Computed values

bare (001) surface of C54-TiSi2, reacted H2S (split into SH (on Si and Ti) and H (on Si and Ti)), coverage 0.64 × 10¹⁴ cm⁻² by r2SCAN on r2SCAN+rVV10 geometries (remark: the thin slab distorts; the surface is metastable, as it has a lower form; other products may be lower) => Φ (with adsorbate) 3.78 eV
interstitial Al in organosilicate glass (SiCOH) with a CH3/Si ratio of 2/3, in the 0 charge state, mean over the most stable site of each cell by r2SCAN+rVV10 on r2SCAN geometries (remark: not checked against measurements; the glass is a bond-switching model) => incorporation energy with respect to bulk Al 2.03 eV, solution energy referenced to the isolated Al atom -1.71 eV
ScGe2 (Cmcm) by r²SCAN => lattice parameter a 3.8665 Å, b-axis length 15.0658 Å, c 3.7867 Å
pre-reaction complex of the gas-phase oxidative addition RhCl(PF3)2 + CH3CH2I → Rh(C2H5)ClI(PF3)2, spin-zero state by r2SCAN-D4//ωB97X-D3(BJ) (remark: not checked against measurements) => ΔH_298 with respect to the isolated reactants -101.1 kJ mol⁻¹
rhombohedral TiZrPb2O6 (No. 160), substitutional N impurity at the O site (N_O), 9b site, nearest neighbors 1 Zr + 1 Ti + 1 Pb, mean bond length 2.19 Å, elemental reservoirs with Δμ = 0 by r2SCAN with HSE06 band edges (remark: not checked against measurements) => defect formation energy with EF halfway between the VBM and CBM 4.25 eV, thermodynamically stable charge state at EF = E_VBM + Eg/2 -1 e
monoclinic HfO2 (P21/c), N on O's site next to Ti on Hf's site, in its lowest form at each charge by DD-r2SCAN (remark: not checked against measurements) => relaxation volume in charge state +2 with the Fermi level at the valence band maximum -3.1 Å^3, relaxation volume in charge state +2 with the Fermi level at the conduction band minimum -0.6 Å^3
acid ionization [NbO(C2H4NO2)(OH)2(H2O)](aq) ⇌ H⁺(aq) + [NbO(C2H4NO2)(OH)3]⁻(aq), ligand, in any protonation state: glycinate by ωB97M-V/SMD//B3LYP-D4 with 12 explicit outer waters plus a DLPNO-CCSD(T) correction found without them (remark: the same calculation in ωB97M-V/SMD missed its lab check; the method's mean absolute error on like measurements is 1.9 log units) => dissociation constant (pKa, 25 °C) 5.4
Al-terminated RuAl(100) slab with one C atom substituted for Al in its uppermost atomic plane, structural relaxation displaces carbon from the site by r2SCAN+rVV10 on rescaled rev-vdW-DF2 geometries (remark: the same calculation in rev-vdW-DF2 missed its lab check on pure metals) => energy cost of replacing one aluminum atom by carbon, relative to gaseous CH4 less 2 H2 and to solid aluminum 3.08 eV, ΔE_seg (this site minus the equivalent site at 5.8 Å depth) -2.18 eV
amorphous In-Ga-Zn oxide (In:Ga:Zn = 4:2:3), O atom (bonded to 1 Ga and 2 Zn; 2.92 Å from the defect) at interstitial H (charge -1; as a hydroxyl; nearest metals Zn at 2.5 Å, Zn at 2.5 Å, In at 2.6 Å, In at 2.9 Å and In at 3.0 Å) by HSE06 on r2SCAN geometries (remark: such values missed their lab check; a learned potential made the glass; it may ionize in a larger cell; metals trap two of the electrons, and in HSE06 such forms are almost never as stable as charge +1) => C_Q(¹⁷O) 4.81 MHz
hexagonal Ru (No. 194), F adatom on the (0001) surface, F adsorption at the close-packed B ledge (triangular riser), binding to 2 Ru in the edge row, line density 1/(8.1 Å), unreconstructed (01-19) vicinal face, terraces of mean width 10.5 Å bounded alternately by A and B ledges by r2SCAN+rVV10 on rescaled PBEsol geometries (remark: not checked against measurements) => ΔE vs. lowest-energy terrace site -0.43 eV
dissociative ionization of gas-phase WSCl2 by electron impact to give WSCl⁺ + Cl + 2e⁻ by B2GP-PLYP-D3(BJ)//ωB97X-D3(BJ) (remark: not checked against measurements; a ground state's spin is unsure; spin-contaminated) => minimum energy thermochemically required for the reaction at 0 K 12.79 eV
α-PbO2-type TiO2 with 2 Al for Ti and 1 O vacancy in 16 formula units, lowest arrangement found, stress-free by LDA (remark: the same calculation in r2SCAN+rVV10 missed its lab check; these methods wrongly put other TiO2 phases below rutile; the α-PbO2-type cell's phonons weren't tested) => E − E_rutile 21.7 meV per formula unit
InGaZnO4 (P2/m), interstitial N, Ga and Zn ordered in rows, charge +1, spin 1, about Cs symmetry, nucleus: O with 1 Zn at 2.00 Å and 3 In at 2.14 to 2.17 Å, 2.84 Å from the atom with the most spin, mean of 2 alike by HSE (remark: this charge is never the stable one) => ¹⁷O A-tensor eigenvalue of smallest magnitude -1.35 MHz, intermediate-magnitude principal value of the ¹⁷O hyperfine tensor -2.25 MHz, largest-magnitude principal value of the ¹⁷O hyperfine tensor -7.81 MHz, core spin-polarisation contribution to A_iso(¹⁷O) 1.82 MHz
hydrogen-free a-SiOC containing 9 at.% carbon (Si42C10O64 cell), one H2O molecule, static, min.-energy site, 1 cell, d(center–nearest atom) = 2.11 Å in pristine glass, min. contact d(O···Si) = 1.85 Å by r2SCAN+rVV10 (remark: the glass is a bond-switching model; for the intact gas, which may also react with the glass) => total Bader charge of the molecule 0.01 e, length of the molecule's longest bond 0.978 Å, max. atomic displ. (host atoms) 0.30 Å, distortion energy of the glass matrix 1.07 eV
amorphous 2:1:3 indium-gallium-zinc oxide, In atom (bonded to 6 O at 2.10 to 2.61 Å), defect-free, melt-quenched sample 1 by LAK on r2SCAN geometries (remark: such values missed their lab check, which had only other elements; a learned potential made the glass; the sign means little, as η is near 1) => ¹¹⁵In nuclear quadrupole coupling constant (C_Q) -145 MHz
isolated neutral As–Ag diatomic system, different orbitals for different spins, lowest state found by scalar-relativistic r2SCAN => spin-squared expectation value ⟨S²⟩ at 1.4 Å 2.01, spin-squared expectation value ⟨S²⟩ at 1.5 Å 2.01, spin-squared expectation value ⟨S²⟩ at 1.6 Å 2.01, spin-squared expectation value ⟨S²⟩ at 1.8 Å 2.01, spin-squared expectation value ⟨S²⟩ at 2 Å 2.01, spin-squared expectation value ⟨S²⟩ at 2.2 Å 2.01
(2×1)-reconstructed Si(100) surface with each dimer capped by one NH2 and one H and all NH2 on the same side of the row, band of the wag of NH2 bonded to Hf and Si (one mode per cell) at the reacting site after the step N-H* + HfCl4 → N-HfCl3* + HCl, 1.2 nm² per periodic cell by GGA-PBEsol (remark: the product may have lower forms) => harm. freq. 898 cm^-1
initially bare monoclinic ZrO2(-111), after replacing 3.0 O per nm² by 2 Br each, 1.33 nm² cell by r2SCAN+rVV10 => vacuum-level shift ΔE_vac from the unmodified surface, with the slab-interior potential as reference 1.25 eV
gas-phase dissociative electron attachment e⁻ + BCpCl2 → BCl2 + Cp⁻ by B2GP-PLYP-D3(BJ)//ωB97X-D3(BJ) (remark: not checked against measurements) => minimum energy thermochemically required for the reaction at 0 K 1.81 eV
pristine TiN(100), MoOCl4 adsorbed on a full inhibitor layer of bis(dimethylamino)dimethylsilane (bound by SiMe2(NMe2)2 → SiC4H12N* + C2H6N*; 1.1 per nm²), in-plane cell area 1.78 nm² by transition-state theory on optB88-vdW//r2SCAN+rVV10 (remark: not checked against measurements; with estimated vibrations) => Arrhenius activation energy Ea,des for desorption of the intact molecule, T = 400 °C 4.92 eV, log10 of the molecular desorption rate constant in s⁻¹ at 250 °C -28.5, log10 of the molecular desorption rate constant in s⁻¹ at 400 °C -17.9, log10 of the molecular desorption rate constant in s⁻¹ at 550 °C -11.2
SiO2 on Si(001), O atom (bonded to 2 Si at 1.63 Å with an angle of 130°; 3.1 Å from the defect's centre; 2.9 Å into the amorphous SiO2 from the interface) at a Si dangling bond (backed by three Si, a model of the Pb1 centre) with added NH2 (charge 0; 0.6 Å into the amorphous SiO2 from the interface) in a stack by r2SCAN ΔSCF on HSE06 geometries (remark: atoms' shifts narrowly missed their lab check; one small model of the interface) => defect-induced shift in the O 1s binding energy of the same atom 0.10 eV
aqueous conversion of [Sn(C2H6O7P2)(OH)2(H2O)2] (octahedral, singlet, ligand bound by 2 phosphoryl O, protonated at alcohol O and phosphoryl O ×2) to [Sn(C2H7O7P2)(OH)3(H2O)2] (octahedral, singlet, ligand bound by 1 phosphoryl O, protonated at alcohol O and phosphoryl O ×3), balanced by liquid water; ligand, in any protonation state: 1-hydroxyethane-1,1-diphosphonate by LC-ωPBE-D3(BJ)/SMD//B3LYP-D4 with no outer waters (remark: not checked against measurements) => Gibbs energy change under standard-state conditions at 25 °C 31.0 kJ mol⁻¹
zinc blende ZnO with Mg on 75% of the cation sites, stress-free, one quasi-random Mg36Zn12O48 cell by r²SCAN (remark: not checked against measurements) => E − Ewz 52.5 meV per formula unit
tetragonal perovskite TiBaO3, interstitial As atom (As_i) by r2SCAN with HSE06 band edges (remark: the perfect host is probably unstable at 0 K; a lower state may be missing; a charge may not be stable; the host's gap is unsure) => (+4/+3) level relative to the valence band maximum 1.31 eV, (+4/+3) level's depth below the conduction band minimum 1.99 eV